According to DFT (LDA), SnSi<sub>4</sub>Ge<sub>5</sub> (space group No. 82) (uniaxial strain ∥ [001]: -1.6%) has an orientationally averaged effective hole mass (harmonic average) of 0.152 m_e, an E<sub>strained</sub> − E<sub>unstrained</sub> of 1.857 meV/atom and an applied uniaxial stress (σ > 0 for tension) of -1.700 GPa.
At the DFT (LDA) level, CsKMgS<sub>2</sub> (space group No. 115) (remark: doubtful) shows an orientationally averaged effective hole mass (harmonic average) of 1.412 m_e.
At the DFT-PBEsol level, BaPbZr<sub>2</sub>O<sub>6</sub> (space group No. 63) shows an orientationally averaged effective hole mass (harmonic average) of 0.754 m_e.
According to DFT-PBEsol, arsenopyrite FeAsS ((100) biaxial strain, ε = +1%) (remark: doubtful) has an orientationally averaged effective hole mass (harmonic average) of 1.663 m_e.
According to DFT (LDA), LuTaO4 (space group Pmn21) (remark: doubtful) has an orientationally averaged effective hole mass (harmonic average) of 4.133 m_e.
According to DFT-PBE, Mg<sub>3</sub>Cd<sub>3</sub>SeTe<sub>5</sub> (space group No. 156) (shear strain of +4.5% between the [11-20] and [1-100] directions) has an orientationally averaged effective hole mass (harmonic average) of 0.304 m_e, an E<sub>strained</sub> − E<sub>unstrained</sub> of 2.726 meV/atom and a τ of 0.570 GPa.
At the DFT-PBE level, cubic Sc2O3 (space group Ia-3) (+2.25% shear strain between [001] and [110]) shows an orientationally averaged effective hole mass (harmonic average) of 1.658 m_e, an E<sub>strained</sub> − E<sub>unstrained</sub> of 1.585 meV/atom and a τ of 1.895 GPa.
According to PBE+D4, GaB<sub>7</sub>N<sub>6</sub>P<sub>2</sub> (space group No. 8) (pressure: 1.5 GPa) has an orientationally averaged effective hole mass (harmonic average) of 0.420 m_e.
According to r2SCAN+rVV10, Tl4HfSnF12 (space group P-3m1) (remark: doubtful) has an orientationally averaged effective hole mass (harmonic average) of 2.346 m_e.
At the DFT-PBE level, Ag<sub>2</sub>InGaS<sub>4</sub> (space group No. 82) (shear strain of +3.6% between the [001] and [100] directions) shows an orientationally averaged effective hole mass (harmonic average) of 0.316 m_e, an E<sub>strained</sub> − E<sub>unstrained</sub> of 2.341 meV/atom and a τ of 0.890 GPa.
According to mBJ, NaCrO<sub>2</sub> (space group No. 12) ((001) biaxial strain, ε = +1.5%) has an orientationally averaged effective hole mass (harmonic average) of 2.901 m_e and a largest local magnetic moment (spin contribution) of 2.726 Bohr magnetons.
According to TPSS, K3Mo2O7I (space group P63/mmc) (on the lattice of K3Mo2O7Br) has an orientationally averaged effective hole mass (harmonic average) of 5.160 m_e.
According to DFT-PBE, M'-YTaO<sub>4</sub> (space group No. 13) has an orientationally averaged effective hole mass (harmonic average) of 2.071 m_e.
At the DFT-PBEsol level, LiAgTa<sub>2</sub>O<sub>6</sub> (space group No. 155) ((0001) biaxial strain, ε = -1.5%) (remark: doubtful) shows an orientationally averaged effective hole mass (harmonic average) of 1.692 m_e.
According to RPBE, ordered Mg0.5Zn0.5Sn0.5Ge0.5O3 (space group R3) (at 6 GPa) has an orientationally averaged effective hole mass (harmonic average) of 2.224 m_e.
At the DFT-PBE level, AgCuBr<sub>2</sub> (space group No. 156) ((0001) biaxial strain, ε = +1%) shows an orientationally averaged effective hole mass (harmonic average) of 0.544 m_e, an E<sub>strained</sub> − E<sub>unstrained</sub> of 0.612 meV/atom and a half-trace of the in-plane stress tensor (compression negative) of 0.386 GPa.
At the DFT-PBEsol level, InGaP2 (space group Pmn21) (-2% uniaxial strain along [100]) shows an orientationally averaged effective hole mass (harmonic average) of 0.180 m_e, an E<sub>strained</sub> − E<sub>unstrained</sub> of 3.207 meV/atom and an applied uniaxial stress (σ > 0 for tension) of -2.235 GPa.
At the PBE+U level, AgCdVO4 (space group Pnma) (-2.4% uniaxial strain along [001]) shows an orientationally averaged effective hole mass (harmonic average) of 1.984 m_e.
According to PBE+D3(BJ), W<sub>4</sub>Se<sub>5</sub>Te<sub>3</sub> (space group No. 8) (shear strain of +5.4% between the [100] and [010] directions) (remark: doubtful) has an orientationally averaged effective hole mass (harmonic average) of 1.102 m_e.
At the DFT-PBEsol level, In<sub>3</sub>GaP<sub>4</sub> (space group No. 160) ((0001) biaxial strain, ε = -1.6%) shows an orientationally averaged effective hole mass (harmonic average) of 0.146 m_e, an E<sub>strained</sub> − E<sub>unstrained</sub> of 5.767 meV/atom and a half-trace of the in-plane stress tensor (compression negative) of -2.412 GPa.
According to DFT-PBEsol, maricite NaMnPO<sub>4</sub> (space group No. 62) ((100) biaxial strain, ε = -0.5%) (remark: not the ground state; doubtful) has an orientationally averaged effective hole mass (harmonic average) of 4.701 m_e.
At the DFT-PBEsol level, pyrite-type HInO<sub>2</sub> (remark: doubtful) shows an orientationally averaged effective hole mass (harmonic average) of 1.769 m_e.
According to revPBE+D3, MgCd<sub>3</sub>Zn<sub>3</sub>O<sub>7</sub> (space group No. 8) (uniaxial strain ∥ [001]: +0.8%) (remark: doubtful) has an orientationally averaged effective hole mass (harmonic average) of 0.381 m_e.
According to DFT-r2SCAN, Na2MgC2O6 (space group R-3) (at 5 GPa) (remark: doubtful) has an orientationally averaged effective hole mass (harmonic average) of 6.012 m_e.
At the PBE+D3(BJ) level, Sb<sub>4</sub>Se<sub>3</sub>Te<sub>3</sub> (space group No. 31) ((010) biaxial strain, ε = -0.5%) shows an orientationally averaged effective hole mass (harmonic average) of 0.872 m_e, an E<sub>strained</sub> − E<sub>unstrained</sub> of 0.358 meV/atom and a half-trace of the in-plane stress tensor (compression negative) of -0.378 GPa.
According to DFT-PBEsol, wurtzite H<sub>4</sub>NF (ε<sub>biax</sub> = +1% in the (0001) plane, all other strains zero) (remark: doubtful) has an orientationally averaged effective hole mass (harmonic average) of 5.778 m_e.
According to rev-vdW-DF2, Na<sub>3</sub>HF<sub>2</sub> (space group No. 12) (uniaxial strain ∥ [100]: +0.8%) (remark: doubtful) has an orientationally averaged effective hole mass (harmonic average) of 3.094 m_e.
According to rev-vdW-DF2, Mg<sub>2</sub>CdSnS<sub>4</sub> (space group No. 25) (remark: doubtful) has an orientationally averaged effective hole mass (harmonic average) of 0.592 m_e.
According to DFT-PBE, SnGeO<sub>4</sub> (space group No. 14) (ε<sub>biax</sub> = +3% in the (001) plane, all other strains zero) (remark: doubtful: the gap is so narrow that the bands may be inverted) has an orientationally averaged effective hole mass (harmonic average) of 2.184 m_e.
According to DFT (LDA), LaB<sub>2</sub>O<sub>4</sub>Cl (space group No. 2) (pressure: 8 GPa) (remark: doubtful) has an orientationally averaged effective hole mass (harmonic average) of 1.897 m_e.
At the DFT (LDA) level, CsRbClI (space group No. 99) (ε<sub>biax</sub> = -3.6% in the (001) plane, all other strains zero) (remark: doubtful) shows an orientationally averaged effective hole mass (harmonic average) of 1.027 m_e.
At the DFT-PBEsol level, SrBiO<sub>3</sub> (space group No. 14) (remark: doubtful) shows an orientationally averaged effective hole mass (harmonic average) of 0.942 m_e.